Li2B4O7 in I41cd; PBEsol, quasi-harmonic to first order; mean linear thermal expansivity at 300 K calculated with the PBEsol functional: -1.4 ppm/°C; mean linear CTE (300–1000 K, PBEsol): 0.3 ppm/°C; mode-averaged Grüneisen parameter at 300 K calculated with the PBEsol functional: -0.060; isochoric thermal pressure coefficient at 300 K calculated with the PBEsol functional: -0.14 MPa/K; vs observed: linear thermal expansion coefficient = 11.1 10⁻⁶/K (single crystal, along a)
Hg3IrTm4 in P4/mmm; PBEsol, quasi-harmonic to first order; mean linear thermal expansivity at 300 K calculated with the PBEsol functional: 14.9 ppm/°C; mean linear CTE (300–1000 K, PBEsol): 15.0 ppm/°C; mode-averaged Grüneisen parameter at 300 K calculated with the PBEsol functional: 2.23; isochoric thermal pressure coefficient at 300 K calculated with the PBEsol functional: 4.17 MPa/K
OsLaSi3 in I4mm; PBEsol, quasi-harmonic to first order; mean linear thermal expansivity at 300 K calculated with the PBEsol functional: 8.1 ppm/°C; mean linear CTE (300–1000 K, PBEsol): 8.8 ppm/°C; mode-averaged Grüneisen parameter at 300 K calculated with the PBEsol functional: 1.48
LiSi in I41/a; PBEsol, quasi-harmonic to first order; mean linear thermal expansivity at 300 K calculated with the PBEsol functional: 16.1 ppm/°C; mean linear CTE (300–1000 K, PBEsol): 18.1 ppm/°C; mode-averaged Grüneisen parameter at 300 K calculated with the PBEsol functional: 1.10; isochoric thermal pressure coefficient at 300 K calculated with the PBEsol functional: 2.51 MPa/K
Cu6P2Se in I4/mmm; PBEsol, quasi-harmonic to first order; mean linear thermal expansivity at 300 K calculated with the PBEsol functional: 17.3 ppm/°C; mean linear CTE (300–1000 K, PBEsol): 18.1 ppm/°C; mode-averaged Grüneisen parameter at 300 K calculated with the PBEsol functional: 2.17; isochoric thermal pressure coefficient at 300 K calculated with the PBEsol functional: 6.03 MPa/K
Ti3MgN4 in R-3m; PBEsol, quasi-harmonic to first order; mean linear thermal expansivity at 300 K calculated with the PBEsol functional: 8.6 ppm/°C; mean linear CTE (300–1000 K, PBEsol): 10.5 ppm/°C; mode-averaged Grüneisen parameter at 300 K calculated with the PBEsol functional: 1.95
Sr3CaTl12 in Im-3m; PBEsol, quasi-harmonic to first order; mean linear thermal expansivity at 300 K calculated with the PBEsol functional: 30.6 ppm/°C; mode-averaged Grüneisen parameter at 300 K calculated with the PBEsol functional: 2.23; isochoric thermal pressure coefficient at 300 K calculated with the PBEsol functional: 3.24 MPa/K
SrTiN2 in P4/nmm; PBEsol, quasi-harmonic to first order; mean linear thermal expansivity at 300 K calculated with the PBEsol functional: 7.9 ppm/°C; mean linear CTE (300–1000 K, PBEsol): 9.1 ppm/°C; mode-averaged Grüneisen parameter at 300 K calculated with the PBEsol functional: 1.32
Ru4YLaB4 in F222; PBEsol, quasi-harmonic to first order; mean linear thermal expansivity at 300 K calculated with the PBEsol functional: 5.0 ppm/°C; mean linear CTE (300–1000 K, PBEsol): 6.0 ppm/°C; mode-averaged Grüneisen parameter at 300 K calculated with the PBEsol functional: 1.16; isochoric thermal pressure coefficient at 300 K calculated with the PBEsol functional: 2.72 MPa/K
BeNa12Te3F8 in I-43m; PBEsol, quasi-harmonic to first order; mean linear thermal expansivity at 300 K calculated with the PBEsol functional: 33.7 ppm/°C; mode-averaged Grüneisen parameter at 300 K calculated with the PBEsol functional: 1.54; isochoric thermal pressure coefficient at 300 K calculated with the PBEsol functional: 3.28 MPa/K
Al6Hf7 in R-3m; PBEsol, quasi-harmonic to first order; mean linear thermal expansivity at 300 K calculated with the PBEsol functional: 8.8 ppm/°C; mean linear CTE (300–1000 K, PBEsol): 9.4 ppm/°C; mode-averaged Grüneisen parameter at 300 K calculated with the PBEsol functional: 1.50; isochoric thermal pressure coefficient at 300 K calculated with the PBEsol functional: 3.13 MPa/K
HgTb in Pm-3m; PBEsol, quasi-harmonic to first order; mean linear thermal expansivity at 300 K calculated with the PBEsol functional: 13.0 ppm/°C; mean linear CTE (300–1000 K, PBEsol): 13.0 ppm/°C; mode-averaged Grüneisen parameter at 300 K calculated with the PBEsol functional: 1.66; isochoric thermal pressure coefficient at 300 K calculated with the PBEsol functional: 2.84 MPa/K